Calculated properties

1. MeOH adsorbed on fluorinated monoclinic HfO2(001), with 7.6 bridging F per nm², molecular adsorbate, areal density 0.95 nm⁻²: r2SCAN+rVV10 (remark: one of several forms of this termination; the surface is metastable, as it has a lower form) shortest bond from adsorbate O to surface Hf 2.24 Å, shortest hydrogen bond (O-H···O, from the adsorbate's H to the acceptor) 1.91 Å, largest change in C-O bond length on adsorption 0.023 Å, largest change in O-H bond length on adsorption 0.023 Å, largest change in C-H bond length on adsorption -0.006 Å